DFT results

When HgIn2S4 (Fd-3m) is measured, the band gap is 2.0 eV (spinel, 300 K, direct, optical).
Q: What does GW (G0W0 from r²SCAN) give for spinel HgIn2S4?
A: The theoretical E_gap is 1.5 eV.

Task: estimate the r²SCAN+rVV10 result for KSm2Sb3Se8 (space group Pnma, No. 62) (remark: 4f levels left out).
Answer: theoretical E_gap 0.7 eV

Task: estimate the r²SCAN result for Hf2FeGe (space group P21/m, No. 11).
Answer: theoretical E_gap 0.0 eV

Q: What does r²SCAN+U give for In3UI2Br6 (space group C2/m)?
A: The theoretical E_gap is 0.2 eV.

Q: What does r²SCAN+rVV10 give for Ba2RhPtN (space group P4/mmm, No. 123)?
A: The theoretical E_gap is 0.0 eV.

Q: What does HSE give for Fr2TlAlH6 (space group Fm-3m, No. 225)?
A: The theoretical E_gap is 1.7 eV.

Task: estimate the HSE result for MgAl2Se2S2 (space group R-3m, No. 166).
Answer: theoretical E_gap 3.3 eV

Q: What does HSE give for KMgZnCl5 (space group C2/c, No. 15)?
A: The theoretical E_gap is 6.0 eV.

Q: What does HSE give for Pt5InAs (space group P4/mmm, No. 123)?
A: The theoretical E_gap is 0.0 eV.

Q: What does HSE give for Cu4Ge3SiO12 (space group Pmm2, No. 25)?
A: The theoretical E_gap is 4.1 eV.

Task: estimate the HSE result for Rb2In2As3 (space group C2/m, No. 12).
Answer: theoretical E_gap 0.0 eV

Q: What does HSE give for CaBiO3 (space group C2/m, No. 12)?
A: The theoretical E_gap is 1.3 eV.